{"compound": "orthorhombic Ba₂Fe₃PdAs₄", "space_group": "#72", "method": "r²SCAN", "volume per atom [Å³ per atom]": 21.7}
{"compound": "hexagonal Ba₂LaTi₃H₃O₆", "space_group": "#194", "system": "no spin", "method": "r²SCAN", "volume per atom [Å³ per atom]": 12.9}
{"compound": "tetragonal AgFeGeO₄", "space_group": "#82", "method": "r2SCAN+U", "volume per atom [Å³ per atom]": 15.0}
{"compound": "Pd2SeS", "space_group": "C2/c", "method": "r2SCAN+rVV10", "volume per atom [Å³ per atom]": 18.5}